DFT results

At the r2SCAN0 level, Bi11SnF36 [C2] shows a calculated bandgap energy of 2.84 eV. At the r²SCAN level, Hf₂NiAl₃ (022̄1) [R3̄m] (NM calculation) shows a surface energy γ of 1.97 J m⁻². According to RPA, on RPBE's structures, pyroxene CaZnGe₂O₆ (110) (sites: 1) has a hydrogen adsorption energy in the random phase approximation of 1.01 eV. According to r²SCAN, Y₂SnSe [I4₁/amd] (remark: another defect is cheaper) has a minimum site-exchange energy of two unlike atoms of 7.83 eV.